At the AM05 level, Cd replacing Ca in tetragonal Al4Ca (I4/mmm, No. 139) (1-in-9 replacement) (remark: doubtful: it includes the strain energy of another functional's geometry) shows a substitutional energy of 2.03 eV.